Calculated properties

hydrogenated amorphous silicon carbon nitride (SiCN:H) with 21 at.% H (model composition Si₄₆N₃₂C₂₆H₂₈), reaction Si-C + H2 → Si-H + H-C of one molecule with one Si-C bond, at one bond of length 2.03 Å chosen for a low saddle-point energy, nearest neighbours 2 N and 2 C for the attacked Si and 4 Si for the leaving C (at 112°, 121° and 131° relative to the bond) by transition-state theory on r2SCAN+rVV10 (remark: not checked against measurements; the glass is a bond-switching model; other bonds change too; this glass's gap and easiest reactions may be those of defects; may be several orders of magnitude too high; no tunnelling or back reaction) → log10 of the rate constant in s⁻¹ (once the molecule is beside the bond, 25 °C) -10.1, log10 of the rate per bond in s⁻¹ (in equilibrium with the gas at 1 bar, 25 °C) -17.6
outward diffusion of N at the Si-terminated tetragonal WSi2(112) surface, the most weakly bound atom of an adsorbed layer of 9.7 N atoms/nm² (8 per cell), with the others left on the surface, from its most stable site 2.15 to 4.3 Å deep to that up to 2.15 Å deep by rev-vdW-DF2 + harmonic transition-state theory (remark: not checked against measurements; the layer reconstructs the surface, and other reconstructions may be lower) → log10 of the rate constant in s⁻¹ (200 °C) 4.6, log10 of the rate constant in s⁻¹ (300 °C) 6.0, log10 of the rate constant in s⁻¹ (400 °C) 7.1
amorphous-phase Y₂Si₂O₇, reaction Si-O + NH3 → Si-NH2 + H-O of one molecule with one Si-O bond, one scissile bond of 1.65 Å chosen for a low-energy product, 4 O around the attacked Si, 1 Si and 2 Y around the leaving O at 92° and 122° to the scissile bond by transition-state theory on r2SCAN+rVV10 (remark: not checked against measurements; a learned potential made the glass; other bonds change too; the search is unsure in glasses with a metal; includes the molecule's move from another atom, where it may react more easily; rough, as the saddle's unstable mode wasn't resolved; no tunnelling or back reaction) → log10 of the rate constant in s⁻¹ (once the molecule is beside the bond, 400 °C) 7.0, log10 of the rate constant in s⁻¹ (once the molecule is beside the bond, 900 °C) 9.4
amorphous-phase Hf₂Si₂O₅N₂, reaction Si-N + H2 → Si-H + H-N of one molecule with one Si-N bond, for a single 1.78 Å bond selected for a low-lying final state, target Si attached to 3 O and 1 N, leaving N 3-fold coordinated by Si at 116° and 120° to the bond by transition-state theory on r2SCAN+rVV10 (remark: not checked against measurements; a learned potential made the glass; the search is unsure in glasses with a metal; no tunnelling or back reaction) → log10 of the rate constant in s⁻¹ (once the molecule is beside the bond, 400 °C) 3.7, log10 of the rate per bond in s⁻¹ (in equilibrium with the gas at 1 bar, 400 °C) -5.3, log10 of the rate constant in s⁻¹ (once the molecule is beside the bond, 900 °C) 7.2, log10 of the rate per bond in s⁻¹ (in equilibrium with the gas at 1 bar, 900 °C) -0.3